{"formula": "barium titanium oxide BaTi3O6", "sg": "P4/mmm", "case": "pressure: 12 GPa", "xc": "PBE", "largest spin moment on one atom [μB]": 0.999}